Simulation summary

Ga2K2S3Te (space group P3m1), under 1 GPa pressure | MGGAC | density of states within about 0.2 eV of the Fermi energy: 0.549 states/eV per atom